First-principles data

At the r²SCAN level, aluminum on a lattice site in diamond cubic silicon (defect charge of -1) shows a distance from Al to Si (the 4 nearest Si) of 2.41 Å and a stretching force constant between Al and Si (the 4 nearest Si) of 7.5 eV/Å².